Simulation summary

HSE06 predicts that KSnBr2F (P21/m) has a calculated monolayer energy gap of 4.06 eV.
r2SCAN+U+rVV10 gives NiPtCl6 (P-31c) a calculated monolayer energy gap of 2.44 eV, a calculated monolayer minimum same-spin direct bandgap of 2.47 eV and a calculated single-layer band gap including spin-orbit interaction of 2.39 eV.
HSE06 gives Bi2CuF12 (P-1) a calculated monolayer energy gap of 3.17 eV.
HSE06 gives C18H10N4O4Zn (P-1) a calculated monolayer energy gap of 3.19 eV.
HSE06 predicts that BaAl2Cl8 (P2/c) has a calculated monolayer energy gap of 7.13 eV.
HSE06 gives MnW2Cl10 (C2/c) a calculated monolayer energy gap of 0.75 eV.
HSE06 predicts that MoS2 (P63/mmc) has a calculated monolayer energy gap of 2.14 eV.
HSE06 gives Y2GeI2 (R-3m) a calculated monolayer energy gap of 0.61 eV.
HSE06 gives Zn2(TeO3)Br2 (Pccn) a calculated monolayer energy gap of 4.71 eV.
HSE06 predicts that AlPS4 (C2/m) has a calculated monolayer energy gap of 3.25 eV.
r2SCAN+rVV10 gives NiCoS4 (P2/m) a calculated monolayer energy gap of 0.00 eV.
r2SCAN+rVV10 predicts that NaAgCl4 (P21/c) has a calculated monolayer energy gap of 1.29 eV and a calculated minimum vertical band gap of the free-standing layer of 1.37 eV.
HSE06 predicts that NbTeS4 (P-1) has a calculated monolayer energy gap of 1.13 eV.
r2SCAN+rVV10 predicts that MnSAt (Pmmn) has a calculated monolayer energy gap of 0.00 eV.
HSE06 gives CrS6F2 (C2/m) a calculated monolayer energy gap of 1.97 eV.
HSE06 predicts that SiS2 (P-3m1) has a calculated monolayer energy gap of 2.28 eV.
HSE06 predicts that CaAu2GeSe2S2 (C2) has a calculated monolayer energy gap of 3.01 eV.
HSE06 predicts that ReTe2 (P-1) has a calculated monolayer energy gap of 1.49 eV.
HSE06 predicts that NiPt3Se8 (R-3m) has a calculated monolayer energy gap of 1.18 eV.
HSE06 gives Sr2P2Se6 (R-3) a calculated monolayer energy gap of 3.35 eV.
HSE06 gives As2Se3 (P21/m) a calculated monolayer energy gap of 1.30 eV.
r2SCAN+rVV10 predicts that Sr2CoIr (R3m) has a calculated monolayer energy gap of 0.00 eV.
HSE06 predicts that HfP2S6 (R3) has a calculated monolayer energy gap of 3.12 eV.
HSE06 gives AlSb2Te2BrCl4 (C2/c) a calculated monolayer energy gap of 1.21 eV.